DFT results

Calculations on PdCuIn2Sn4 (#10) with PBEsol yield an average volume per atom of 23.5 Å3/atom.

With HISS, we obtain for CsRbPdSe2(100) surface (#44) (3.8 Å slab) an ionisation energy of 4.23 eV.

With r2SCAN, we obtain for CaIrO3(0001) surface (#148) (4.8 Å slab) an average DOS within approximately ±0.2 eV of the Fermi level of 0.339 states/eV per atom, a spin polarization near the Fermi level of -81.15 % and a maximum atom-resolved spin moment of 0.528 μB.

With r2SCAN, we obtain for V_Cu^{0} (6-fold site) in YCu4Ga (#65) (36-atom simulation cell) an average outward movement of the atoms coordinating the defect site of -0.018 Å and a maximum host-atom displacement Δr_max of 0.157 Å.

Calculations on TaW2Co12 (#87) with PBEsol+DMFT yield a largest persistent d-electron local moment in the paramagnet of 0.378 μB, a maximum equal-time d-shell moment of 1.494 μB and a mass enhancement m*/m of 1.653.

With PBEsol, we obtain for the (010) surface of Mg3HfTi2N6 (C2/m) (4.6 Å film) (remark: doubtful: the gap is so narrow that the bands may be crossed or inverted) a calculated E_gap of 0.04 eV.

Calculations on Hg3SSe2(100) surface (#36) (12.8 Å slab) with HLE17 yield an EA of 5.94 eV.

Calculations on Ag2Zn3Al2 (C2/m) with r²SCAN+D4 yield an average DOS within approximately ±0.4 eV of the Fermi level of 0.294 states/eV per atom.

With HSE06, we obtain for Sc5CuSe6S2 (#160) an average volume per atom of 23.6 Å3/atom.

Calculations on Rb2AgLiTe2 (P-4m2) with PET-MAD-S 1.6 (machine-learned potential) yield an average volume per atom of 32.5 Å3/atom.

Calculations on IrPTe(001) surface (#61) (18.3 Å slab) with TASK yield an EA of 3.84 eV.

With r2SCAN, we obtain for a neutral La vacancy in LaRhPtAl2 (P4/nmm) (30-atom cell, from the pure elements) an E_form of 4.27 eV.

With r2SCAN, we obtain for Mg2SeTe(11-20) surface (#156) (8.8 Å slab) a surface energy per unit area of 0.37 J m-2.

Calculations on a film with its surfaces parallel to the (11-20) planes of Ti6GaN (~12 Å thick, indexed on the ordered crystal's axes) with HSE06 yield an average DOS within approximately ±0.2 eV of the Fermi level of 0.639 states/eV per atom.

With HSE06, we obtain for HgZn4S2Te3(11-20) surface (#160) (8.3 Å slab) a calculated lowest direct band-gap energy E_dir of 2.186 eV.

Calculations on the (11-20) surface of Ti2C (P-3m1) (9.1 Å film) with PBEsol yield an average DOS within approximately ±0.2 eV of the Fermi level of 0.986 states/eV per atom.

Calculations on vacancy-ordered double perovskite K2TiCl6(111) surface (#225) (11.2 Å slab) with HSE06 yield an average nearest-neighbor distance ⟨dNN⟩ of 2.561 Å, a geometric slab thickness excluding atomic radii of 8.478 Å and a shortest interatomic distance d_min of 2.313 Å.

Calculations on TiNbVIr(110) surface (#216) (6.5 Å slab) with r2SCAN yield an average nearest-neighbor distance ⟨dNN⟩ of 2.605 Å, a geometric slab thickness excluding atomic radii of 4.611 Å and a shortest interatomic distance d_min of 2.564 Å.

Calculations on V_O^{0} (site 3 of 3) in Sr2TiPbO6 (#14) (40-atom supercell, referenced to the pure elements) with MACE-MPA-0 (machine-learned potential) yield an E_form of 1.93 eV.

Calculations on Li_Ge^{0} in Li2CoGeS4 (#7) (32-atom supercell, referenced to the pure elements) with r²SCAN+rVV10 yield an E_form of 2.02 eV.

Calculations on Na substituting for W (11-fold site) in WAl4 (Cm) (1 in 6) with PBEsol yield a substitutional energy of 2.50 eV.

With PBEsol, we obtain for Ba3Al4(010) surface (#71) (12.7 Å slab) a work function Φ of 2.65 eV.

Calculations on Cr2Ag2SbS6(010) surface (#12) (16.1 Å slab) with r2SCAN yield a total magnetic moment per atom of 0.45 μ_B/atom.

Calculations on Be substituting for Ga (next to 1 As, 2 P and 1 Sb) in Ga3PAsSb (Pmn21) (1 in 12) with PBEsol (remark: doubtful) yield a substitutional energy of 0.39 eV.